## RuCePO(100) surface in P4/nmm, #129, 8.0 Å film
PBE results
electron spin polarization in an energy window around E$_{F}$: 64.89 %
largest atomic spin magnetic moment: 0.570 μ_B

## ZnCdMgO$_{3}$ in P3m1, #156
MACE-MPA-0 (machine-learned potential) results
atomic volume: 13.8 A^3/atom

## WP (tungsten phosphide) in P-6m2, #187, (11-20) slab, 8.0 Å film
PW91 results
remark: doubtful: it includes the strain energy of another functional's geometry
surface energy σ: 2.31 J/m²

## HfZrO$_{4}$ (HZO) in P2$_{1}$, #4, N$_{\mathrm{O}}$ (site 2 of 4), 6.25% N
LDA results
total magnetic moment per cell: 1 μ_B
largest atomic spin magnetic moment: 0.553 μ_B